{"formula": "tetragonal Ti5Mo4Al", "sg": "P4/mmm, No. 123", "xc": "r2SCAN-L", "power reflection coefficient at 589 nm [%]": 53.91, "refractive index at a wavelength of 589 nm": 3.418, "optical constant k at λ = 589 nm": 3.185, "refractive index at a wavelength of 193 nm": 0.924, "optical constant k at λ = 193 nm": 2.451}
{"formula": "Ir2Pt3Ni2", "sg": "R3m", "case": "on the lattice of Co2Pt3Ni2", "xc": "PBEsol", "magnetic moment per atom [μB per atom]": 0.08}
{"formula": "rhombohedral La2Fe17", "sg": "R-3m, No. 166", "case": "-1% biaxial strain in the (0001) plane", "xc": "PBEsol", "V/N [Å³/atom]": 12.8}
{"formula": "TaVB4", "sg": "Pmma", "xc": "HSE06", "computed Eg [eV]": 0.00}